{"compound": "PdCuZn2", "space_group": "P4/mmm", "method": "r2SCAN", "lowest zone-centre optic mode frequency (negative when imaginary) [cm⁻¹]": 117.0}
{"compound": "AuPt2Zn", "space_group": "P4/mmm", "method": "PET-OMat-S (machine-learned potential)", "lowest zone-centre optic mode frequency (negative when imaginary) [cm⁻¹]": 81.91}
{"compound": "ScCuSe2", "space_group": "P-421m", "method": "PBEsol", "lowest zone-centre optic mode frequency (negative when imaginary) [cm⁻¹]": 75.81}
{"compound": "Ag2Ga2SeSTe2", "space_group": "C2", "system": "ε_biax = -0.5% in the (001) plane", "method": "MACE-MPA-0 (machine-learned potential)", "lowest zone-centre optic mode frequency (negative when imaginary) [cm⁻¹]": 24.15}